First-principles data

Crystal & Space group & Functional & Lowest zone-center optical phonon frequency (negative if imaginary) [cm⁻¹] \\
\hline
Cd$_3$SSe$_4$Zn$_2$ & #44 & PET-MAD-S 1.6 (machine-learned potential) & 37.81 \\